Simulation summary

We ran r²SCAN+D4 on HfTe6 [Cmcm] and found that its ΔE_f is -0.39 eV per atom.
We ran DFT-HSE06 on LiY2I3 [I4/mmm] and found that its computed bandgap energy is 1.05 eV.
We ran r²SCAN+rVV10 on trigonal CdPbCaF₆ [P-3m1] and found that its atomic volume is 14.4 A^3/atom.
When V9Hg2B16 [P-3m1] is calculated with DFT-r2SCAN, the ΔE_f is -0.68 eV per atom.
We ran r²SCAN+rVV10 on the (103) face of anti-Ruddlesden-Popper Ca₄P₂O and found that its surface energy σ is 1.07 J m-2.
When orthorhombic InNi [Cmcm] is calculated with DFT-r2SCAN, the magnetization M is 0.00 μ_B/atom.
When the (010) face of monoclinic Ir₂Ru₂V [C2/c] is calculated with DFT-r2SCAN, the work function Φ is 4.82 eV.
We ran r²SCAN+rVV10 on the (010) face of orthorhombic Ba₂Sr₂O₇ [Pmma] (remark: from the mean of two faces 0.8 eV apart) and found that its semi-local DFT ionization potential (IP) is 3.60 eV and its electron affinity E_ea calculated with a semilocal XC functional is 0.32 eV.
When Ca8W7TeO32 [P-4] is calculated with DFT-r2SCAN, the G-modulus is 38 GPa and the modulus of elasticity in tension is 100 GPa.
When the (110) face of cubic GdLiK₂H₆ [Fm-3m] is calculated with DFT-r2SCAN, the surface energy σ is 0.25 J m-2.
We ran r²SCAN+rVV10 on triclinic Sn₂CdHgLi₄S₈ [P1] and found that its magnetization M is 0.00 μ_B/atom.
We ran DFT-HSE06 on monoclinic Be₇HgTe₈ [C2] and found that its computed bandgap energy is 2.40 eV.
We ran r²SCAN+rVV10 on NaHgZn2InTe5 [P212121] and found that its incompressibility is 33 GPa.
When triclinic Nb₅GaO₁₂ [P-1] is calculated with DFT-r2SCAN, the atomic volume is 11.5 A^3/atom.
When the (001) face of orthorhombic Al₂RhLi [Cmme] is calculated with DFT-r2SCAN, the surface energy σ is 1.18 J m-2.
When triclinic Ru₃Sr₃O₁₃ [P-1] is calculated with DFT-r2SCAN, the incompressibility is 55 GPa.
We ran r²SCAN+rVV10 on tetragonal NaSiBO₄ [I-4] and found that its theoretical density is 2.82 g/cc, its formation energy with respect to competing phases is 12 meV atom⁻¹ and its cohesion energy is 6.13 eV per atom.
When cubic disodium tungstate [Fd-3m] is calculated with G₀W₀@r²SCAN (with r²SCAN's spin-orbit coupling added), the computed min. direct gap (G0W0, incl. SOC) is 7.85 eV and the computed ΔE_g (direct minus fundamental, SOC-corrected G0W0) is 0.00 eV.
We ran DFT-r2SCAN on the (103) face of tetragonal Pd₄SrBaSi₄ [P4/mmm] and found that its work function Φ is 3.47 eV.
We ran an independent-particle absorption spectrum (r²SCAN, shifted to HSE06's gap) on orthorhombic PtSr₂O₄ [Pbca] (gap: HSE06, wavelength: 589, thickness: 500) and found that its computed absorption onset offset E_onset − E_g is 0.20 eV, its real part of the complex refractive index at 589 nm is 2.65 and its refractive-index anisotropy at 589 nm is 0.479.
When tetragonal Ga₄Au₂PtBa [P4/mmm] is calculated with DFT-PBEsol, the computed bandgap energy is 0.00 eV.
We ran DFT-r2SCAN on tetragonal magnesium dicarbide [P4₂/mnm] and found that its incompressibility is 83 GPa.
We ran DFT-r2SCAN on Ba3MgSi2O8 [P-3] and found that its theoretical density is 5.18 g/cc, its formation energy with respect to competing phases is 4 meV atom⁻¹ and its cohesion energy is 6.05 eV per atom.
We ran DFT-r2SCAN on tetragonal In₅Cd₂LiAs₄Te₄ [P-42₁m] and found that its G-modulus is 18 GPa and its modulus of elasticity in tension is 48 GPa.